When Mg at the Al position adjacent to Zr at the Al position in alpha-Al2O3 in R-3c, rhombohedral (charge -1, spin 1/2, about C1 symmetry, nucleus: Mg with 6 O at 1.92 to 2.13 Å, part of the defect, 2.83 Å from the atom with the most spin) is calculated with DD-PBE0 on HSE06 geometries (remark: the isotropic part lacks core polarization), the isotropic ²⁵Mg hyperfine coupling a is 0.18 MHz and the axial ²⁵Mg hyperfine coupling b (A∥ = a + 2b) is -0.21 MHz.

We ran DD-PBE0 on HSE06 geometries on Se on N's site in beta-Si3N4 in P63/m (charge -2, spin 1/2, on the N site with 3 Si at a mean 1.74 Å, about C1 symmetry, nucleus: Si with 4 N at 1.71 to 1.74 Å, 3.02 Å from the atom with the most spin) (remark: this charge is never the stable one) and found that its net spin on the atom (in its Voronoi cell) is 0.017 electrons.